Li6TeO6 (R-3) was studied in PBE, where its formation energy equals -1.74 eV per atom.
Within r2SCAN+U, LiMnF3 (Pm-3m) is found to have a volume of 9.4 Å³ per atom.
Mo4PtB4 (P222_1) was studied in PBE, where its energy above competing phases equals 38 meV/atom.
CuVCl3 (P-6c2) was studied in r2SCAN+rVV10, where its formation energy equals -1.28 eV per atom.
Within r2SCAN+U, Ho2CoPa4O14 (C2/m) (remark: 4f moments left out) is found to have a net magnetic moment of 0.00 μB per atom.
Within PBEsol+DMFT at 600 K, zinc-blende CoO (double counting: following, kelvin: 600) is found to have a magnetic ions' share of the states at the poorer edge of the gap by DMFT, taken as 0 if there is no gap or a wide band sets it of 0.0 %.
Within r2SCAN+U, Ti3O4 (I4_1/a) is found to have a volume of 11.8 Å³ per atom.
LaTaO4 (I41/a) was studied in PBE, where its density equals 7.36 g/cm³, its energy above competing phases equals 6 meV/atom and its cohesive energy equals 7.37 eV/atom.
Within r2SCAN+rVV10, Ba4SbI5 (Immm) is found to have a density of 4.54 g/cm³, an energy above competing phases of 37 meV/atom and a cohesive energy of 3.78 eV/atom.
Cs5Pd2Pb8 (Cmmm) was studied in r2SCAN+rVV10, where its volume equals 41.2 Å³ per atom.
K2IrBr6 (I4/m) was studied in r2SCAN+rVV10, where its volume equals 29.1 Å³ per atom.
Cs2AgCuBr5 (P4/mmm) was studied in r2SCAN+rVV10, where its net magnetic moment equals 0.00 μB per atom.
Within HSE06, AgHgI3 (Cc) is found to have a calculated least direct gap of 2.17 eV.
Within r2SCAN+rVV10, Rh2MnPb (Fm-3m) is found to have a formation energy of -0.29 eV per atom.
Li5Lu5Mg2O12 (Pmma) was studied in r2SCANh, where its calculated band gap equals 5.53 eV.
KTaV2O8 (P-3m1) was studied in r2SCAN, where its formation energy equals -2.72 eV per atom.
CaMg(PO4)F (C2/c) was studied in HSE06, where its calculated least direct gap equals 7.72 eV.
CsRbLi2Si4 (Imma) was studied in HSE06, where its calculated least direct gap equals 1.32 eV.
Within r2SCAN, U2NSe2 (Pmmn) is found to have a largest atomic moment of 2.59 μB, a magnetisation of 0.51 T, a size of the spin polarisation at Fermi level of 82 % and a lead of parallel spins over the best other order of 13 meV per magnetic atom.
Within r2SCAN+U, Cr3TeO8 (Immm) is found to have a net magnetic moment of 0.00 μB per atom.
Ti7Ta2C6 (R-3) was studied in r2SCAN, where its density equals 6.94 g/cm³, its energy above competing phases equals 63 meV/atom, its cohesive energy equals 7.12 eV/atom and its states at Fermi level equals 0.69 per eV per atom.
MnO2 (P2/m) was studied in r2SCAN+U, where its density equals 4.72 g/cm³ and its energy above competing phases equals 30 meV/atom. Experimentally, MnO2 (phase not stated) has a density of 5.118 g/cm³ (298 K).
Within HSE06+D3, CsWF6 (R-3) is found to have a largest atomic moment of 0.44 μB, a magnetisation of 0.00 T and a lead of parallel spins over the best other order of 0.0 meV per magnetic atom.
Within r2SCAN+rVV10, Cs4Sn3Br12 (R3m) is found to have a formation energy of -1.39 eV per atom.